| compound | case | functional | remark | result |
|---|---|---|---|---|
| initially bare α-quartz SiO2(0001), closed by siloxane bridges, after adsorbing 3.5 HCl per nm² | reaction HCl(g) → HCl(surface, split or whole), 1.44 nm² cell | RPBE//r2SCAN+rVV10 | not checked against measurements; a rebuilt layer, which a real surface needn't reach | mean energy change of the reaction on going from 2.8 nm⁻² to this coverage -0.35 eV |
| S-adsorbed Nb(110) (θ = 9.8 S/nm², initially adsorbate-free surface) | reaction H2S(g) → S(surface) + H2(g), 0.92 nm² cell | rev-vdW-DF2//r2SCAN+rVV10 | r2SCAN+rVV10 missed its lab check; a rebuilt layer, which a real surface needn't reach | mean differential reaction energy over the range from zero to this coverage -2.75 eV |
| initially bare In0.5Ga0.5As(110), after adsorbing 12.3 Cl per nm² | reaction HCl(g) → Cl(surface) + 1/2 H2(g), 1.46 nm² cell | rev-vdW-DF2//r2SCAN+rVV10 | r2SCAN+rVV10 missed its lab check on metals; a rebuilt layer, which a real surface needn't reach; the alloy is an ordered stand-in | mean differential reaction energy over the range from zero to this coverage -0.67 eV |
| initially bare Rh(111), after adsorbing 5.4 S per nm² | reaction 1/2 S2(g) → S(surface), 0.75 nm² cell | RPBE//r2SCAN+rVV10 | r2SCAN+rVV10 missed its lab check; r2SCAN+rVV10's magnetism here may be an artefact | mean differential reaction energy over the range from zero to this coverage -2.46 eV; mean energy change of the reaction on going from 4.0 nm⁻² to this coverage -2.28 eV |
| I-adsorbed Au(100) (θ = 8.9 I/nm², initially adsorbate-free surface) | reaction HI(g) → I(surface) + 1/2 H2(g), 1.34 nm² cell | rev-vdW-DF2//r2SCAN+rVV10 | r2SCAN+rVV10 missed its lab check; a rebuilt layer, which a real surface needn't reach | mean differential reaction energy over the range from zero to this coverage -0.83 eV |
| Ge(100)-(2×1), with one H on each dimer atom, after adsorbing 3.1 O per nm² | reaction O(g) → O(surface), 1.28 nm² cell | rev-vdW-DF2//r2SCAN+rVV10 | r2SCAN+rVV10 missed its lab check on metals; a rebuilt layer, which a real surface needn't reach | mean differential reaction energy over the range from zero to this coverage -5.69 eV |
| 4H-SiC(000-1) with each top C singly capped by H, 12.2 H per nm² of which are replaced by F | reaction H(surface) + 1/2 F2(g) → F(surface) + 1/2 H2(g), 0.98 nm² cell | rev-vdW-DF2//r2SCAN+rVV10 | r2SCAN+rVV10 missed its lab check on metals; a rebuilt layer, which a real surface needn't reach; on the hexagonally stacked one of this polytype's two terraces | mean differential reaction energy over the range from zero to this coverage -2.83 eV |
| ZrN(100) surface carrying 2.4 adsorbed chlorine atoms per nm², with no adsorbates beforehand | reaction HCl(g) → Cl(surface) + 1/2 H2(g), 0.84 nm² cell | r2SCAN+rVV10 | not checked against measurements | mean differential reaction energy over the range from zero to this coverage -2.48 eV |
| rearranged form of fluorinated α-Al2O3(1-102), with terminal F and bridging F, after replacing 1.6 O per nm² by 2 F each | reaction O(surface) + 2 HF(g) → 2 F(surface) + H2O(g), 1.22 nm² cell | RPBE//r2SCAN+rVV10 | not checked against measurements; a rebuilt layer, which a real surface needn't reach | mean differential reaction energy over the range from zero to this coverage -1.34 eV; mean energy change of the reaction on going from 0.8 nm⁻² to this coverage -2.02 eV |
| initially bare Si(111), with adatoms and rest atoms (2×2), after adsorbing 5.9 HF per nm² | reaction HF(g) → HF(surface, split or whole), 1.53 nm² cell | HSE06//r2SCAN+rVV10 | r2SCAN+rVV10 missed its lab check on metals; a rebuilt layer, which a real surface needn't reach | mean differential reaction energy over the range from zero to this coverage -2.65 eV; mean energy change of the reaction on going from 3.9 nm⁻² to this coverage -2.41 eV |
| initially bare cubic TaN(100), after replacing 5.2 N per nm² by 2 O each | reaction N(surface) + 2 H2O(g) → 2 O(surface) + NH3(g) + 1/2 H2(g), 0.77 nm² cell | r2SCAN+rVV10 | not checked against measurements; a rebuilt layer, which a real surface needn't reach; the slab may be too thin; the starting surface has a lower form | mean differential reaction energy over the range from zero to this coverage -3.44 eV; mean energy change of the reaction on going from 2.6 nm⁻² to this coverage -3.69 eV |
| Ir(111) precovered with 0.25 ML O at fcc hollow sites in a (2×2) arrangement, plus 7.9 adsorbed F per nm² | reaction F(g) → F(surface), 1.02 nm² cell | rev-vdW-DF2//r2SCAN+rVV10 | r2SCAN+rVV10 missed its lab check; a rebuilt layer, which a real surface needn't reach | mean differential reaction energy over the range from zero to this coverage -3.42 eV |